First-principles data

## monoclinic Ni1 Pd2 Ti2 in #8
PBEsol results
B0: 180 GPa

## tetragonal ordered Ca0.25Sr0.75S in #123
PET-OMAD-S (machine-learned potential) results
B0: 53 GPa

## ScGaO3 in R32
PBEsol results
B0: 201 GPa

## monoclinic Bi2 Eu1 Na3 S6 in #12
PBEsol results
B0: 43 GPa

## monoclinic Ge1 Li4 N6 Sn1 Sr3 in #8
PBEsol results
B0: 82 GPa

## tetragonal ordered Cs0.5Rb0.5LiSe in #99
HSE06 results
B0: 19 GPa

## orthorhombic Ag1 Na1 Se1 in #67
PET-MAD-S 1.6+D3(BJ) (machine-learned potential) results
remark: doubtful: it relaxed to a cell whose proportions differ from the given one's by over 8%
B0: 26 GPa

## ZrRuPtZn in Pmmm
PBEsol results
B0: 202 GPa

## orthorhombic Nb1 O4 Tl3 in #44
PBEsol results
B0: 21 GPa

## rhombohedral As7 B1 Ga5 In1 in #160
PBEsol results
B0: 71 GPa

## orthorhombic Al2 Ga1 Mg1 Sr1 in #44
PBEsol results
B0: 52 GPa

## rhombohedral ordered Cd0.75Zn0.25Se0.25Te0.75 in #160
Stillinger-Weber (force field) results
B0: 49 GPa

## Sr2OBr2 in Ibam
SevenNet-l3i5+D3(BJ) (machine-learned potential) results
B0: 35 GPa

## In6P3SbAs2 in Cm
PBEsol results
B0: 57 GPa

## orthorhombic Be1 Cd2 Mg1 Se2 Te2 in #35
MACE-MPA-0 (machine-learned potential) results
B0: 44 GPa

## trigonal Br6 Ca1 Cs1 Sb1 in #149
PET-OMAD-S (machine-learned potential) results
B0: 12 GPa

## monoclinic Pt1 Si4 Ti1 Zr2 in #6
PET-OMat-S (machine-learned potential) results
B0: 141 GPa

## tetragonal Mo1 Ru6 Ti1 in #123
PET-OMat-S (machine-learned potential) results
B0: 251 GPa

## ScAlGa in I4/mmm
PET-OMat-S (machine-learned potential) results
B0: 82 GPa

## trigonal C1 Hf1 In1 Nb1 in #164
SevenNet-l3i5 (machine-learned potential) results
B0: 131 GPa

## rhombohedral Pd1 Pt1 Sr2 in #160
PBEsol results
B0: 29 GPa

## cubic Al4 N3 P1 in #215
PBEsol results
B0: 156 GPa

## monoclinic Ag1 Sb1 Te1 in #12
PET-OMat-S (machine-learned potential) results
B0: 28 GPa

## monoclinic Au3 Ca2 Ga1 in #8
PET-OMat-S (machine-learned potential) results
B0: 62 GPa

## Ca3Ni2O5 in Immm
PBEsol results
remark: doubtful
B0: 136 GPa

## tetragonal ordered RbMgAs0.5Sb0.5 in #99
PET-OMat-S (machine-learned potential) results
B0: 21 GPa

## Li2ScO2F in P-3m1
PET-OMAD-S (machine-learned potential) results
B0: 96 GPa

## orthorhombic Mo1 N3 Y1 in #26
PET-OMat-S+D3(BJ) (machine-learned potential) results
B0: 144 GPa

## Ta2Si3C4Ge in I-4m2
PBEsol results
B0: 166 GPa

## monoclinic F1 Lu2 N1 Se1 in #12
PET-MAD-S 1.6 (machine-learned potential) results
B0: 79 GPa

## monoclinic Eu4 O4 S1 Se1 in #12
SevenNet-l3i5 (machine-learned potential) results
B0: 70 GPa

## tetragonal Au1 Mg1 Ru1 Zr1 in #99
PET-OMat-S (machine-learned potential) results
B0: 114 GPa